Computed values

When BaPd₆As₂ (P4/mmm, tetragonal) is calculated with r²SCAN, the average atomic basin volume of barium from Bader analysis is 26.5 Å^3, the average atomic basin volume of palladium from Bader analysis is 16.9 Å^3 and the average atomic basin volume of arsenic from Bader analysis is 21.7 Å^3. When YNi₉Zn₂ (R3̄m, rhombohedral) is calculated with r²SCAN, the average atomic basin volume of yttrium from Bader analysis is 13.5 Å^3, the average atomic basin volume of nickel from Bader analysis is 12.4 Å^3 and the average atomic basin volume of zinc from Bader analysis is 12.8 Å^3. When CsFe₂P₅O₁₆ (Pc, monoclinic) is calculated with r2SCAN+U, the average atomic basin volume of cesium from Bader analysis is 37.6 Å^3, the average atomic basin volume of iron from Bader analysis is 7.5 Å^3, the average atomic basin volume of phosphorus from Bader analysis is 2.8 Å^3 and the average atomic basin volume of oxygen from Bader analysis is 16.1 Å^3. We ran r2SCAN+rVV10 on NaLiThBr₆ (P3̄1c, trigonal) and found that its average atomic basin volume of sodium from Bader analysis is 9.8 Å^3, its average atomic basin volume of lithium from Bader analysis is 3.9 Å^3, its average atomic basin volume of thorium from Bader analysis is 21.2 Å^3 and its average atomic basin volume of bromine from Bader analysis is 40.2 Å^3. When AgGa(IO₃)₄ (P1̄, triclinic) is calculated with r2SCAN+rVV10, the average atomic basin volume of silver from Bader analysis is 17.8 Å^3, the average atomic basin volume of gallium from Bader analysis is 6.8 Å^3, the average atomic basin volume of iodine from Bader analysis is 15.9 Å^3 and the average atomic basin volume of oxygen from Bader analysis is 13.8 Å^3. When YBiTe (I4/mmm, tetragonal) is calculated with r2SCAN+rVV10, the average atomic basin volume of yttrium from Bader analysis is 17.0 Å^3, the average atomic basin volume of bismuth from Bader analysis is 32.8 Å^3 and the average atomic basin volume of tellurium from Bader analysis is 39.2 Å^3. When La₂CuZn (P4/mmm, tetragonal) is calculated with r²SCAN, the average atomic basin volume of lanthanum from Bader analysis is 25.0 Å^3, the average atomic basin volume of copper from Bader analysis is 25.6 Å^3 and the average atomic basin volume of zinc from Bader analysis is 26.1 Å^3. We ran r2SCAN+rVV10 on Y₂Ag₂USe₆ (P1̄, triclinic) and found that its average atomic basin volume of silver from Bader analysis is 20.5 Å^3, its average atomic basin volume of yttrium from Bader analysis is 15.2 Å^3, its average atomic basin volume of uranium from Bader analysis is 20.4 Å^3 and its average atomic basin volume of selenium from Bader analysis is 33.6 Å^3. We ran r²SCAN on K3Hg2SbO6 (C2/m) and found that its average atomic basin volume of potassium from Bader analysis is 18.3 Å^3, its average atomic basin volume of mercury from Bader analysis is 20.6 Å^3, its average atomic basin volume of antimony from Bader analysis is 9.6 Å^3 and its average atomic basin volume of oxygen from Bader analysis is 14.2 Å^3. When W₂Ir₉Pd (P4/mmm, tetragonal) is calculated with r²SCAN, the average atomic basin volume of tungsten from Bader analysis is 11.7 Å^3, the average atomic basin volume of iridium from Bader analysis is 15.2 Å^3 and the average atomic basin volume of palladium from Bader analysis is 13.4 Å^3. When ScNi₃Si₂ (P6/mmm, hexagonal) is calculated with r²SCAN, the average atomic basin volume of scandium from Bader analysis is 10.9 Å^3, the average atomic basin volume of nickel from Bader analysis is 13.6 Å^3 and the average atomic basin volume of silicon from Bader analysis is 12.7 Å^3. We ran r²SCAN on Ca₂AuGe₂Si (Fmmm, orthorhombic) and found that its average atomic basin volume of calcium from Bader analysis is 14.4 Å^3, its average atomic basin volume of gold from Bader analysis is 30.0 Å^3, its average atomic basin volume of germanium from Bader analysis is 25.7 Å^3 and its average atomic basin volume of silicon from Bader analysis is 22.5 Å^3. We ran r2SCAN+rVV10 on SrCa₂PuTe₄ (P2/m, monoclinic) and found that its average atomic basin volume of strontium from Bader analysis is 19.9 Å^3, its average atomic basin volume of calcium from Bader analysis is 14.9 Å^3, its average atomic basin volume of plutonium from Bader analysis is 25.2 Å^3 and its average atomic basin volume of tellurium from Bader analysis is 47.7 Å^3. We ran r²SCAN on ordered BaIn₀.₈Ga₀.₂ (P4/mmm, tetragonal) and found that its average atomic basin volume of barium from Bader analysis is 31.3 Å^3, its average atomic basin volume of indium from Bader analysis is 46.6 Å^3 and its average atomic basin volume of gallium from Bader analysis is 41.3 Å^3. When Sc6Fe (Pnma) is calculated with r²SCAN, the average atomic basin volume of scandium from Bader analysis is 19.6 Å^3 and the average atomic basin volume of iron from Bader analysis is 38.2 Å^3. We ran r2SCAN+U on K₄Ac₃PuO₈ (R3̄m, rhombohedral) and found that its average atomic basin volume of potassium from Bader analysis is 20.4 Å^3, its average atomic basin volume of actinium from Bader analysis is 22.6 Å^3, its average atomic basin volume of plutonium from Bader analysis is 19.7 Å^3 and its average atomic basin volume of oxygen from Bader analysis is 17.8 Å^3.